| formula | symmetry | case | method | remark | result |
|---|---|---|---|---|---|
| YScSi2O7 | C2, #5 | - | DFT (PBE) | doubtful | hole effective mass m_h* harmonically averaged over directions 2.507 m0 |
| HgBe3S4 | Pm | at 4.5 GPa | DFT (PBEsol) | - | calculated lowest direct bandgap 1.782 eV |